Q: What does PBEsol give for In4Ag3LiBa2 (No. 115)?
A: The reflectance at 589 nm is 66.34 %, the refractive index at 589 nm is 1.544, the extinction coefficient at 589 nm is 3.446, the refractive index at 193 nm is 0.763 and the extinction coefficient at 193 nm is 1.563.

Task: estimate the r2SCAN result for CuIrW (No. 107).
Answer: reflectance at 589 nm 55.84 %, refractive index at 589 nm 4.076, extinction coefficient at 589 nm 3.339 and refractive index at 193 nm 1.476

Q: What does PBEsol give for Cu5NiPt4 (No. 123) (+2% biaxial strain in the (001) plane, other dimensions held)?
A: The reflectance at 589 nm is 62.04 %, the refractive index at 589 nm is 2.262, the extinction coefficient at 589 nm is 3.633, the refractive index at 193 nm is 1.470 and the extinction coefficient at 193 nm is 1.595.

Task: estimate the PBEsol result for A15 Mo3Si (-1.5% biaxial strain in the (001) plane).
Answer: reflectance at 589 nm 55.77 %, refractive index at 589 nm 4.103, extinction coefficient at 589 nm 3.327, refractive index at 193 nm 1.824 and extinction coefficient at 193 nm 2.662

Q: What does rev-vdW-DF2 give for In4S2Se3Te (No. 6) (at 1.5 GPa)?
A: The reflectance at 589 nm is 36.65 %, the refractive index at 589 nm is 3.839, the extinction coefficient at 589 nm is 0.908, the refractive index at 193 nm is 1.681 and the extinction coefficient at 193 nm is 2.202.

Q: What does r2SCAN+D3(BJ) give for As2SSe2 (No. 12) (at 2 GPa)?
A: The reflectance at 589 nm is 50.44 %, the refractive index at 589 nm is 5.034, the refractive index at 193 nm is 1.185 and the extinction coefficient at 193 nm is 2.041.
As measured, As2SSe2 (amorphous) at ambient pressure has a refractive index of 2.7 (at 1550 nm).

Q: What does r2SCAN give for Ga2CoHf6 (No. 189) (at 8 GPa)?
A: The reflectance at 589 nm is 47.65 %, the refractive index at 589 nm is 3.234, the extinction coefficient at 589 nm is 2.604, the refractive index at 193 nm is 1.646 and the extinction coefficient at 193 nm is 2.230.

Task: estimate the TASK result for NiPd4Ru4 (No. 139) (+3% uniaxial strain along [001]).
Answer: reflectance at 589 nm 77.46 %, refractive index at 589 nm 2.683, extinction coefficient at 589 nm 5.836, refractive index at 193 nm 0.820 and extinction coefficient at 193 nm 2.190